Q: What does r²SCAN give for Sc3NTe3 (P21/c)?
A: The electrons per atom (filled shells, Te 5p) is 4.7 and the band centre from the valence band top (filled shells, Te 5p) is -2.55 eV.

Task: estimate the r²SCAN result for orthorhombic Au5In3 (Cmcm, #63).
Answer: states at the Fermi level per eV per atom of its element (Au 5d) 0.067, states at the Fermi level per eV per atom of its element (In 5s) 0.13 and states at the Fermi level per eV per atom of its element (In 5p) 0.30